Simulation summary

KHIBr (Pm); r²SCAN+rVV10; electron effective mass along [101] 0.25 mₑ; electron effective mass along [010] 0.52 mₑ; electron effective mass along a direction 21° from [10−1] 0.62 mₑ
beta-barium tetraborate; r2SCAN meta-GGA; effective mass of electrons along the crystallographic c axis 1.6 mₑ; electron effective mass along [010] 1.7 mₑ; electron mass parallel to the a-axis 3.2 mₑ
K$_{2}$Na$_{2}$OsO$_{6}$ (C2/m); r2SCAN meta-GGA; electron mass parallel to the a-axis 1.5 mₑ; electron effective mass along [010] 1.6 mₑ; effective mass of electrons along the ab-plane normal 3.5 mₑ
reidite (ZrSiO4) (I41/a); r2SCAN meta-GGA; ab-plane effective electron mass 5.5 mₑ; effective mass of electrons along the crystallographic c axis 17 mₑ
K$_{3}$InAs$_{2}$ (Ibam); r²SCAN+rVV10; electron mass parallel to the a-axis 0.16 mₑ; effective mass of electrons along the crystallographic c axis 0.17 mₑ; electron effective mass along [010] 0.18 mₑ
Ca$_{2}$ZnBiAs (P2$_{1}$/m); r²SCAN+rVV10; electron effective mass along [010] 0.44 mₑ; conduction-band effective mass 6° off the bc-plane normal 0.66 mₑ; electron effective mass at 6° from the c axis 1.3 mₑ
KRhCdH6 (P312); r2SCAN meta-GGA; ab-plane effective electron mass 0.89 mₑ; effective mass of electrons along the crystallographic c axis 0.86 mₑ
CsBaCuF$_{6}$ (C2/m); r2SCAN meta-GGA; conduction-band effective mass 10° off the bc-plane normal 47 mₑ
Li2LaCeO2Se2 (P4mm); r2SCAN meta-GGA; ab-plane effective electron mass 4.5 mₑ
RhSbS (Pca21); r2SCAN meta-GGA; effective mass of electrons along the crystallographic c axis 0.91 mₑ; electron mass parallel to the a-axis 0.96 mₑ; electron effective mass along [010] 1.1 mₑ
SmZnPO (R-3m); r2SCAN meta-GGA; ab-plane effective electron mass 0.68 mₑ; effective mass of electrons along the crystallographic c axis 1.6 mₑ
BiClF$_{8}$ (P-1); r²SCAN+rVV10; electron effective mass along a direction 24° from [11−1] 1.4 mₑ; electron effective mass along a direction 12° from [1−10] 1.9 mₑ; electron effective mass along a direction 14° from [111] 6.2 mₑ
RaSrGa$_{4}$O$_{8}$ (Imm2); r2SCAN meta-GGA; effective mass of electrons along the crystallographic c axis 0.33 mₑ; electron effective mass along [010] 0.35 mₑ; electron mass parallel to the a-axis 0.39 mₑ
Mg$_{2}$InAlF$_{8}$ (C2/m); r2SCAN meta-GGA; electron effective mass along [010] 0.64 mₑ; m$_{e}$* at 10° from a 1.0 mₑ; m$_{e}$* (10° from c*) 2.1 mₑ
Co$_{2}$Cr$_{3}$O$_{12}$ (Pbcn); r²SCAN+U; effective mass of electrons along the crystallographic c axis 1.3 mₑ; electron effective mass along [010] 1.4 mₑ
K2NpPu2S6 (C2/m); r²SCAN+rVV10; electron mass parallel to the a-axis 4.1 mₑ; electron effective mass along [010] 5.2 mₑ
FrOsCl$_{6}$ (C2/c); r²SCAN+rVV10; electron mass parallel to the a-axis 2.4 mₑ; electron effective mass along [010] 7.8 mₑ; effective mass of electrons along the ab-plane normal 48 mₑ
Ba$_{2}$OSe (Pnma); r²SCAN+rVV10; electron effective mass along [010] 0.38 mₑ; effective mass of electrons along the crystallographic c axis 0.49 mₑ; electron mass parallel to the a-axis 0.63 mₑ
RbKCO$_{3}$ (C2/c); r2SCAN meta-GGA; electron effective mass at 3° from the c axis 0.45 mₑ; conduction-band effective mass 3° off the bc-plane normal 0.62 mₑ; electron effective mass along [010] 0.63 mₑ
KSrP (Pnma); r²SCAN+rVV10; electron mass parallel to the a-axis 0.26 mₑ; electron effective mass along [010] 0.27 mₑ; effective mass of electrons along the crystallographic c axis 0.28 mₑ
K2F3 (Imma); r2SCAN meta-GGA; effective mass of electrons along the crystallographic c axis 3.0 mₑ; electron mass parallel to the a-axis 16 mₑ
RbGdBeSe$_{3}$ (Cmcm); r²SCAN+rVV10; electron mass parallel to the a-axis 0.57 mₑ; electron effective mass along [010] 1.2 mₑ; effective mass of electrons along the crystallographic c axis 1.4 mₑ
Rb$_{2}$MgAt$_{4}$ (I4/mmm); r²SCAN+rVV10; ab-plane effective electron mass 0.26 mₑ; effective mass of electrons along the crystallographic c axis 0.49 mₑ
Ba$_{2}$Ca(VO)$_{2}$(PO$_{4}$)$_{4}$ (Pc); r2SCAN meta-GGA; electron effective mass along [010] 40 mₑ